gas-phase dissociative ionization e⁻ + B(allyl)Me2 → B(allyl)Me⁺ + CH3 + 2 e⁻ by B2GP-PLYP-D3(BJ)//ωB97X-D3(BJ) (remark: not checked against measurements) => Eth (thermochemical, 0 K) 10.32 eV
dissociative electron capture by gaseous MoO2Cl2(AsH3) to give MoO2Cl(AsH3)⁻ and atomic chlorine by ωB97M-V//ωB97X-D3(BJ) (remark: not checked against measurements; a ground state's spin is unsure) => Eth (thermochemical, 0 K) 1.39 eV
gas-phase dissociative electron attachment e⁻ + AlCl(OEt) → AlCl + OEt⁻ by r2SCAN-D4//ωB97X-D3(BJ) (remark: not checked against measurements) => Eth (thermochemical, 0 K) 1.41 eV
the gas-phase dissociative electron attachment e⁻ + SiCl3(NSi2H6) → SiCl3 + NSi2H6⁻ by PBE0-D3(BJ)//ωB97X-D3(BJ) (remark: not checked against measurements) => Eth (thermochemical, 0 K) 1.89 eV
the gas-phase dissociative electron attachment e⁻ + n-C3F7OCF=CF2 → CF2CFOCF2CF2 + CF3⁻, parent molecule: perfluoro(propyl vinyl ether) by B2GP-PLYP-D3(BJ)//ωB97X-D3(BJ) (remark: not checked against measurements) => Eth (thermochemical, 0 K) 2.14 eV
dissociative electron capture by gaseous IrO2F2 to give IrOF2⁻ and atomic oxygen by PBE0-D3(BJ)//ωB97X-D3(BJ) (remark: not checked against measurements) => Eth (thermochemical, 0 K) 0.27 eV
gas-phase dissociative ionization e⁻ + SiMeBr3 → SiBr3 + CH3⁺ + 2 e⁻ by PBE0-D3(BJ)//ωB97X-D3(BJ) (remark: not checked against measurements) => Eth (thermochemical, 0 K) 13.68 eV
gas-phase dissociative electron attachment e⁻ + TiEtCl → TiCl + C2H5⁻ by r2SCAN-D4//ωB97X-D3(BJ) (remark: not checked against measurements) => Eth (thermochemical, 0 K) 2.86 eV
dissociative electron attachment to gas-phase Fe(NO)2 producing Fe(NO)⁻ and NO by B2GP-PLYP-D3(BJ)//ωB97X-D3(BJ) (remark: not checked against measurements) => Eth (thermochemical, 0 K) 0.83 eV
the gas-phase dissociative ionization e⁻ + GeH2(iBu) → GeH2⁺ (as loosely held pieces) + iBu + 2 e⁻ by ωB97M-V//ωB97X-D3(BJ) (remark: not checked against measurements) => Eth (thermochemical, 0 K) 10.73 eV
gas-phase dissociative ionization e⁻ + SiF2(NEt2) → SiF2⁺ + NEt2 + 2 e⁻ by CCSD(T)//ωB97X-D3(BJ) (remark: not checked against measurements) => Eth (thermochemical, 0 K) 12.79 eV
dissociative electron capture by gaseous ZnFCl to give ZnF⁻ and atomic chlorine by r2SCAN-D4//ωB97X-D3(BJ) (remark: not checked against measurements) => Eth (thermochemical, 0 K) 2.47 eV
the gas-phase ion-pair formation e⁻ + InH3 → InH2⁺ + H⁻ + e⁻ by ωB97M-V//ωB97X-D3(BJ) (remark: not checked against measurements) => Eth (thermochemical, 0 K) 8.96 eV
gas-phase ion-pair formation e⁻ + Pd(allyl) → Pd⁺ + allyl⁻ + e⁻ by CCSD(T)//ωB97X-D3(BJ) (remark: not checked against measurements) => Eth (thermochemical, 0 K) 9.52 eV
dissociative ionization of gaseous IrH(CO) into Ir(CO) + H⁺ + 2 e⁻ by electron impact by PBE0-D3(BJ)//ωB97X-D3(BJ) (remark: not checked against measurements; includes a large, rough spin-orbit shift) => Eth (thermochemical, 0 K) 16.33 eV
gas-phase ion-pair formation e⁻ + AlMe3(OMe2) → AlMe2(OMe2)⁺ + CH3⁻ + e⁻ by ωB97M-V//ωB97X-D3(BJ) (remark: not checked against measurements) => Eth (thermochemical, 0 K) 8.27 eV
gas-phase dissociative ionization e⁻ + 2-C5F8 → CF3CCCF2CF2⁺ + F + 2 e⁻, parent molecule: octafluoro-2-pentyne by r2SCAN-D4//ωB97X-D3(BJ) => Eth (thermochemical, 0 K) 14.09 eV
O⁻ production by DEA to gas-phase MoO2Br2 with MoOBr2 as the neutral fragment by r2SCAN-D4//ωB97X-D3(BJ) (remark: not checked against measurements) => Eth (thermochemical, 0 K) 4.89 eV
gas-phase ion-pair formation e⁻ + GeCl(NMe2)2 → Ge(NMe2)2⁺ + Cl⁻ + e⁻ by ωB97M-V//ωB97X-D3(BJ) (remark: not checked against measurements) => Eth (thermochemical, 0 K) 5.96 eV
gas-phase Co(CO)⁺ production via e⁻ + Co(SiH3)(CO) → Co(CO)⁺ + SiH3 + 2e⁻ by B2GP-PLYP-D3(BJ)//ωB97X-D3(BJ) (remark: not checked against measurements) => Eth (thermochemical, 0 K) 9.56 eV
dissociative electron capture by gaseous AsF2Br to give AsF2⁻ and atomic bromine by r2SCAN-D4//ωB97X-D3(BJ) (remark: not checked against measurements) => Eth (thermochemical, 0 K) 1.93 eV
the gas-phase dissociative ionization e⁻ + HfCl(OMe)3 → Hf(OMe)3⁺ + Cl + 2 e⁻ by PBE0-D3(BJ)//ωB97X-D3(BJ) (remark: not checked against measurements) => Eth (thermochemical, 0 K) 11.31 eV
the gas-phase dissociative ionization e⁻ + SiCl2(OH) → SiCl2 + OH⁺ + 2 e⁻ by r2SCAN-D4//ωB97X-D3(BJ) (remark: not checked against measurements) => Eth (thermochemical, 0 K) 16.74 eV
gas-phase ion-pair formation e⁻ + GeMe3(CH2tBu) → GeMe2(CH2tBu)⁺ + CH3⁻ + e⁻ by ωB97M-V//ωB97X-D3(BJ) (remark: not checked against measurements) => Eth (thermochemical, 0 K) 9.32 eV
the gas-phase dissociative electron attachment e⁻ + SiH(vinyl) → SiH + C2H3⁻ by CCSD(T)//ωB97X-D3(BJ) (remark: not checked against measurements) => Eth (thermochemical, 0 K) 2.93 eV
gas-phase ion-pair formation e⁻ + ZnH(iPr) → Zn(iPr)⁺ + H⁻ + e⁻ by r2SCAN-D4//ωB97X-D3(BJ) (remark: not checked against measurements) => Eth (thermochemical, 0 K) 9.30 eV
gas-phase CF2C⁺ production via e⁻ + C3F3 → CF2C⁺ + CF + 2e⁻, parent molecule: trifluoropropargyl radical by PBE0-D3(BJ)//ωB97X-D3(BJ) (remark: not checked against measurements) => Eth (thermochemical, 0 K) 16.41 eV
dissociative ionization of gaseous MoF3Cl into MoF2Cl + F⁺ + 2 e⁻ by electron impact by B2GP-PLYP-D3(BJ)//ωB97X-D3(BJ) (remark: not checked against measurements) => Eth (thermochemical, 0 K) 21.94 eV
gas-phase dissociative electron attachment e⁻ + SnCl4(OMe2) → SnCl3(OMe2) + Cl⁻ by ωB97M-V//ωB97X-D3(BJ) (remark: not checked against measurements) => Eth (thermochemical, 0 K) -0.11 eV
the gas-phase dissociative ionization e⁻ + SeOBr → SeBr⁺ + O + 2 e⁻ by CCSD(T)//ωB97X-D3(BJ) (remark: not checked against measurements) => Eth (thermochemical, 0 K) 12.94 eV
gas-phase dissociative electron attachment e⁻ + Hf(NMe2)(OEt) → Hf(OEt) + NMe2⁻ by r2SCAN-D4//ωB97X-D3(BJ) (remark: not checked against measurements) => Eth (thermochemical, 0 K) 3.19 eV
reaction OsCl(g) + e⁻ → Os⁺(g) + Cl⁻(g) + e⁻ by ωB97M-V//ωB97X-D3(BJ) (remark: not checked against measurements; includes a large, rough spin-orbit shift) => Eth (thermochemical, 0 K) 8.48 eV